Simulation summary

Within r²SCAN, tetragonal Mg₂Hg(101) surface in P4/nmm is found to have a WF of 3.46 eV. hexagonal Ti₃Se₄(30-31) surface in P6₃/m was studied in r2SCAN+D4, where its WF equals 4.41 eV. monoclinic PtTe₅(001) surface in P2₁/m was studied in r²SCAN, where its WF equals 4.76 eV. orthorhombic Fe₂Zn(013) surface in Immm was studied in r²SCAN, where its WF equals 4.76 eV. Within r²SCAN, CuPt-type PtAg(01-12) surface is found to have a WF of 4.93 eV. Within r²SCAN, tetragonal Y₂Au₆In(110) surface in I4/mmm is found to have a WF of 3.96 eV. The (010) surface of YSc2Zr2N5 in C2/m was studied in r²SCAN, where its WF equals 1.86 eV. Within r²SCAN, the (110) surface of Mn2Si in P4/nmm is found to have a WF of 4.37 eV. Within r²SCAN, the (110) surface of Zr3CdO in Pm-3m is found to have a WF of 3.52 eV. The (10-10) surface of SrIn2P2 in P63/mmc was studied in r2SCAN+rVV10, where its WF equals 3.28 eV. cubic RhCuAl₂(111) surface in Fm-3m was studied in r²SCAN, where its WF equals 4.35 eV. Within r²SCAN, hexagonal Ta₅Ir₃O(0001) surface in P6₃/mcm is found to have a WF of 4.25 eV. The (10-13) surface of WRu3 in P63/mmc was studied in r²SCAN, where its WF equals 4.47 eV. The (100) surface of Ta7Sb in F4132 was studied in r²SCAN, where its WF equals 4.07 eV. Within r²SCAN, the (111) surface of Ni3Zn3Ge4 in Im-3m (no spin) is found to have a WF of 4.55 eV. tetragonal Li₄Cu₂O(113) surface in P4/nmm was studied in r²SCAN, where its WF equals 2.52 eV. orthorhombic HfVMo(001) surface in Imma was studied in r²SCAN, where its WF equals 3.74 eV. Within r²SCAN, the (2-1-12) surface of LiSr6Y2O9 in P-31m is found to have a WF of 2.94 eV. Within r²SCAN, cubic K₂BiIrO₆(110) surface in Fm-3m is found to have a WF of 5.21 eV. Within r²SCAN, Ti₂SiC MAX phase(10-12) surface is found to have a WF of 3.33 eV. The (0001) surface of PtB in P-3m1 was studied in r²SCAN, where its WF equals 4.69 eV. Within r²SCAN, the (111) facet of purple plague (AuAl₂) is found to have a WF of 4.50 eV. Within r²SCAN, A15 Ta₃Sb(100) surface is found to have a WF of 3.85 eV. Within r²SCAN, rhombohedral W₃N(10-14) surface in R-3c is found to have a WF of 4.13 eV. Within PBEsol, trigonal CuPdTe₂(01-12) surface in P-3m1 is found to have a WF of 4.81 eV. Within r²SCAN, trigonal Mn₄FeGe₃(2-1-12) surface in P-31m is found to have a WF of 4.30 eV. orthorhombic Y₃AlC₃(100) surface in Pnma was studied in r²SCAN, where its WF equals 2.89 eV. Within r²SCAN, tetragonal LuNi₂B₂C(213) surface in I4/mmm (NSP calculation) is found to have a WF of 3.91 eV. The (111) surface of TiNb in Cmmm was studied in r²SCAN, where its WF equals 4.34 eV. The (150) surface of Y3SiSe2 in Immm was studied in r²SCAN, where its WF equals 2.97 eV. cubic Fe₂CoIr(211) surface in Fm-3m was studied in r²SCAN, where its WF equals 4.36 eV. tetragonal La₂AlO₄(101) surface in I4/mmm was studied in r²SCAN, where its WF equals 2.15 eV.